Simulation summary

SCAN run on MoNb2Si2 [#127] finished: N(E) within ~0.4 eV of E_F = 0.565 states/eV per atom